Simulation summary

At the GGA-PBEsol level, Sn2SiGeO8 in Immm (-1.5% biaxial strain in the (001) plane) shows a maximum first-shell bond length around oxygen of 2.086 Å and an εzz (z normal to the (001) plane) of 0.391 %.

According to r²SCAN, a free-standing 2D crystal of chromium oxybromide has an ionisation energy of 5.9 eV.

According to r²SCAN, Zn3Al5 in P2/m (on the lattice of Cd3Al5) (remark: doubtful) has a density of states within about 0.2 eV of the Fermi energy of 0.372 states/eV per atom.

At the r2SCAN+rVV10 level, trigonal tellurium shows a softest optical mode frequency at q = 0 (negative if unstable) of 87.67 cm-1.

According to GGA-PBE, Nd3Cr11B4 in Cmmm has a ΔHf of 0.1 eV/atom.

According to GGA-PBEsol, Mn2SSe in R-3m (+4.5% biaxial strain in the (0001) plane) has a magnetic moment per atom of 0.0 μB per atom.

At the GGA-PBEsol level, LiAgP2Se6 in C2 shows an average distance from the Se site to its first coordination shell of 2.260 Å.

According to GGA-PBEsol, Nb3Ru3SnGeSi2 in Pm has an atomic volume of 17 Å³/atom.